DFT results

At the rev-vdW-DF2 level, SiClF2* on Si-terminated HfSi(210) (cell axes b < c < a) shows a nearest surface Hf distance from adsorbate Si of 2.61 Å, a nearest surface Hf distance from adsorbate F of 2.38 Å, a nearest surface Hf distance from adsorbate Cl of 2.65 Å, a r_max(F–Si), adsorbate-internal bonds of 1.73 Å and a d_Si–Cl of the adsorbed species of 2.31 Å.